Compound & Theory & Result \\
\hline
Se for Si in plane 1 (site 2, with 2 Ti and 3 Si as neighbours) at a contact of amorphous Ti0.50Si0.50 on Si, sample 13 & HSE06 + spin-orbit coupling & segregation energy from the bulk -1.52 eV; shift of the electron barrier -0.171 eV \\
gallium dopant replacing germanium at site 5 of atomic plane 3 (coordinated by 2 Ge and 2 Si) at the interface between Si₀.₅Ge₀.₅ and amorphous Ti₀.₅₀(Si,Ge)0.50, wide sample 7 & r²SCAN (our DFT code, on VASP's structure) & segregation energy from the bulk -0.215 eV; shift of the electron barrier 0.196 eV \\
Sb substituting for Si in atomic plane 1 of the interface between amorphous Ti₀.₅₀(Si,Ge)0.50 and Si₀.₅Ge₀.₅ (site 2, coordinated by 2 Ge and 2 Si, sample 11) & HSE06 + spin-orbit coupling & segregation energy from the bulk -1.12 eV; shift of the electron barrier -0.547 eV \\
B substituting for Si in atomic plane 4 of the interface between amorphous Ti₀.₅₀(Si,Ge)0.50 and Si₀.₅Ge₀.₅ (site 1, coordinated by 2 Ge and 2 Si, sample 14) & r²SCAN (VASP, relaxed, k points: 6) & segregation energy from the bulk -0.301 eV; shift of the electron barrier 0.644 eV; volume added by the dopant -11.2 Å³ \\
Sn in a void of the film (site 1, with 4 Ti and 5 Si as neighbours) at a contact of amorphous Ti0.50Si0.50 on Si, sample 12 & r²SCAN (VASP, relaxed) & segregation energy from the bulk -0.455 eV; shift of the electron barrier -0.137 eV; volume added by the dopant 21.8 Å³ \\
a-Ti₀.₅₀(Si,Ge)0.50/Si₀.₅Ge₀.₅ contact sample 14 with interstitial P in the film (site 1, neighbors: 1 Ti, 2 Ge, 4 Si) & HSE06 + spin-orbit coupling & segregation energy from the bulk 0.8 eV; shift of the electron barrier 0.0143 eV \\
selenium dopant on germanium site 17 (surrounded by 5 Ti, 1 Ge and 3 Si) in an amorphous Ti₀.₅₀(Si,Ge)0.50 contact layer on Si₀.₅Ge₀.₅ (wide sample 3) & PET-MAD (a learned potential, unrelaxed) & segregation energy from the bulk -1.83 eV \\
As for Ge in the film (site 3, with 1 Ti and 3 Si as neighbours) at a contact of amorphous Ti0.50(Si,Ge)0.50 on Si0.5Ge0.5, sample 7 & HSE06 + spin-orbit coupling & segregation energy from the bulk -1.21 eV; shift of the electron barrier -0.126 eV \\
wide sample 6 of the C-doped a-Ti₀.₅₀(Si,Ge)0.50/Si₀.₅Ge₀.₅ contact stack (dopant on Ge site 24 of the film, coordination shell of 7 Ti) & r²SCAN (our DFT code, on VASP's structure) & segregation energy from the bulk -0.596 eV; shift of the electron barrier -0.0464 eV \\
amorphous Ti₀.₅₀Si₀.₅₀ contact on Si (sample 1) with B at void site 3 of the film, next to 1 Ti and 3 Si atoms & PET-MAD (a learned potential, unrelaxed) & segregation energy from the bulk -0.473 eV \\
Al_Ge at the a-Ti₀.₃₃(Si,Ge)0.67/Si₀.₅Ge₀.₅ interface (layer 3, site 4, neighbors: 1 Ti + 1 Ge + 3 Si, sample 4) & HSE06 (VASP, unrelaxed) & segregation energy from the bulk -0.782 eV; shift of the electron barrier 0.609 eV \\
a-Ti₀.₅₀Si₀.₅₀/Si (contact sample 3, dopant: In_Si, plane 3, site 3, NN: 4 Si) & PET-MAD (a learned potential, unrelaxed) & segregation energy from the bulk -0.315 eV \\
a-Ni₀.₅₀Si₀.₅₀/Si (contact sample 3, dopant: Ga_Si, plane 3, site 1, NN: 4 Si) & HSE06 + spin-orbit coupling & segregation energy from the bulk -0.106 eV; shift of the electron barrier 0.355 eV \\
a-Ti₀.₃₃Si₀.₆₇/Si (contact sample 2, dopant: Ga_Si, plane 2, site 1, NN: 4 Si) & PET-MAD (a learned potential, unrelaxed) & segregation energy from the bulk 0.171 eV \\
S for Ge in the film (site 15, with 5 Ti and 1 Ge as neighbours) at a contact of amorphous Ti0.50(Si,Ge)0.50 on Si0.5Ge0.5, wide sample 7 & PET-MAD (a learned potential, unrelaxed) & segregation energy from the bulk -2.40 eV \\
Al-doped a-Ti₀.₅₀Si₀.₅₀/Si contact (wide-cell sample 6, dopant on Si site 3 in plane 2, with 4 Si neighbors) & HSE06 + spin-orbit coupling & segregation energy from the bulk -1.21 eV; shift of the electron barrier 0.191 eV \\
substitutional phosphorus impurity at the amorphous-Ti₀.₅₀Si₀.₅₀-on-Si contact (sample 7, atomic plane 1, Si site 3, first shell of 4 Ti and 2 Si) & r²SCAN (VASP, relaxed) & segregation energy from the bulk -1.25 eV; shift of the electron barrier -0.0569 eV; volume added by the dopant -0.744 Å³ \\
a-Ti₀.₅₀Si₀.₅₀/Si (contact sample 10, dopant: Sb_Si, plane 2, site 1, NN: 4 Si) & PET-MAD (a learned potential, unrelaxed) & segregation energy from the bulk -0.121 eV \\
sulfur incorporated in the film on the germanium site surrounded by 4 titanium and 1 germanium atoms (site 7) in sample 2 of germanium contacted with amorphous Ti₀.₅₀Ge₀.₅₀ & r²SCAN (VASP, relaxed, force limit: 0.01) & segregation energy from the bulk -3.20 eV; shift of the electron barrier -0.00422 eV; volume added by the dopant -0.880 Å³ \\
a-Ti₀.₃₃Si₀.₆₇/Si (contact sample 3, dopant: As_Si, plane 3, site 1, NN: 4 Si) & HSE06 + spin-orbit coupling & segregation energy from the bulk -0.616 eV; shift of the electron barrier -0.781 eV \\
S for Si in the film (site 1, with 2 Ti and 3 Si as neighbours) at a contact of amorphous Ti0.50Si0.50 on Si, wide sample 3 & HSE06 + spin-orbit coupling & segregation energy from the bulk -2.66 eV; shift of the electron barrier 0.0835 eV \\
In for Ge in plane 1 (site 3, with 3 Ti, 1 Ge and 2 Si as neighbours) at a contact of amorphous Ti0.62(Si,Ge)0.38 on Si0.5Ge0.5, sample 3 & HSE06 (VASP, unrelaxed) & segregation energy from the bulk -0.479 eV; shift of the electron barrier 0.0807 eV \\
a-Ni₀.₅₀Si₀.₅₀/Si (contact sample 3, dopant: Sb_Si, plane 3, site 1, NN: 4 Si) & PET-MAD (a learned potential, unrelaxed) & segregation energy from the bulk -0.032 eV \\
Ga for Si in plane 2 (site 3, with 4 Si as neighbours) at a contact of amorphous Zr0.50Si0.50 on Si, sample 1 & PET-MAD (a learned potential, unrelaxed) & segregation energy from the bulk 0.0472 eV \\